| Crystal | Space group | Functional | Colour CIELAB (L*) | Colour CIELAB (a*) | Colour CIELAB (b*) | Colour CIELAB (C*) |
|---|---|---|---|---|---|---|
| Os3Pa2Si | R-3m | DFT-r2SCAN | 82 | 1 | 0.00 | 1 |
| NbTe3 | P2_1/m | r2SCAN+rVV10 | 70 | 1 | -6 | 6 |
| Au2RhMg | P4/mmm | DFT-r2SCAN | 80 | 1 | 4 | 4 |
| La2Pt8Sb | Amm2 | DFT-r2SCAN | 79 | 2 | 4 | 5 |
| Sr6Ag5In | Immm | DFT-r2SCAN | 69 | 1 | -9 | 9 |
| PdTeI | P4_2/mmc | r2SCAN+rVV10 | 77 | 1 | 2 | 2 |
| Mo5Ta7 | Cmmm | DFT-r2SCAN | 79 | 1 | 0.00 | 1 |
| GaAuAg6 | P4/mmm | DFT-r2SCAN | 95 | -1 | 3 | 3 |
| V3Nb2Si | P6_3/mmc | DFT-r2SCAN | 81 | 3 | 2 | 3 |
| Zn5Pd5Y2 | Pmmm | DFT-r2SCAN | 80 | 2 | 13 | 13 |
| Ca2As | I4/mmm | r2SCAN+rVV10 | 59 | 2 | -9 | 9 |
| Ca2AuGeSi2 | Fmmm | DFT-r2SCAN | 72 | -1 | -3 | 4 |
| BiTaHf2 | P4/mmm | DFT-r2SCAN | 76 | 3 | 1 | 4 |
| La2Ag4InAl3 | P-4m2 | DFT-r2SCAN | 78 | -3 | 8 | 9 |
| ZnIrY2 | P2_1/m | DFT-r2SCAN | 75 | 5 | 1 | 5 |
| Ti2Hf3As3 | P6_3/mcm | DFT-r2SCAN | 77 | -5 | 6 | 8 |